CoW3P6O24 (R3) by HSE06 → theoretical least direct gap 1.28 eV
Rh2NiCr (Pmmm) by r2SCAN → colour CIELAB (L*) 86, colour CIELAB (a*) 1, colour CIELAB (b*) 3, colour CIELAB (C*) 3